The (010) surface of Cd2P3I in C2/c (9.3 Å film) was studied in optB86b-vdW, where its ionization energy equals 4.63 eV. Within DFT (LDA), a nanosheet of AsP3 in #8 (3 layers) (remark: doubtful) is found to have an ionization energy of 5.64 eV. The (100) facet of Al4GaP2As3 in #119 (7.9 Å film) was studied in DFT (LDA), where its ionization energy equals 5.59 eV. Within r2SCAN+rVV10, the (11-20) facet of BiKSSe in #160 (4.2 Å film) is found to have an ionization energy of 4.63 eV. Within DFT (LDA), a film with its surfaces parallel to the (100) planes of MgCaSb2 (about 9 Å thick ({100} on the underlying tetragonal axes)) is found to have an ionization energy of 3.90 eV. Within HSEsol, the (110) facet of ordered GeSe0.25Te0.75 in #13 (10.4 Å film) (remark: doubtful: the cells may differ in a second way, such as a distortion that only some of them made, so their differences needn't come from the stated change) is found to have an ionization energy of 4.79 eV. A film with its surfaces parallel to the (010) planes of InTl4I5 (about 10 Å thick, with Na for the outermost In) was studied in DFT-PBEsol, where its ionization energy equals 5.01 eV. Within hybrid DFT (HSE06), the (010) surface of BaCu2Te2 in Pnma (4.4 Å film) is found to have an ionization energy of 4.40 eV. The (100) surface of SnGeSSe in Pmmn (8.0 Å film) was studied in DFT-PBEsol, where its ionization energy equals 4.64 eV. Within DFT (LDA), the (11-20) facet of GaIrSrO6 in #149 (5.1 Å film) is found to have an ionization energy of 6.18 eV. A nanosheet of Li2TeI6 in #148 (1 layer) was studied in DFT (LDA), where its ionization energy equals 6.55 eV. A nanosheet of CuC4N2H4Cl2 was studied in r2SCAN+D3(BJ)-ATM, where its ionization energy equals 5.87 eV. The (100) facet of TaYN2O in #62 (11.4 Å film) was studied in DFT (r2SCAN), where its ionization energy equals 5.63 eV. Within vdW-DF-C09, the (010) surface of Mg2Nb2O7 in C2/m (4.4 Å film) is found to have an ionization energy of 6.36 eV. Within HLE16, the (010) facet of Hg2MgTe3 in #44 (20.6 Å film) is found to have an ionization energy of 6.74 eV. Within DFT-PBEsol, a sheet of In3SeF7 (remark: doubtful) is found to have an ionization energy of 7.54 eV.